Simulation summary

PBEsol run on Zn2SeTe (R3m), +0.5% biaxial strain in the (0001) plane finished: E(ε) − E(0) = 0.346 meV per atom, average of the two in-plane principal stresses (tension taken as positive) = 0.552 GPa
PBEsol run on ordered Hf0.75Zr0.25O2 (Pmm2), (100) in-plane biaxial strain of -1.6% finished: E(ε) − E(0) = 6.106 meV per atom, average of the two in-plane principal stresses (tension taken as positive) = -5.493 GPa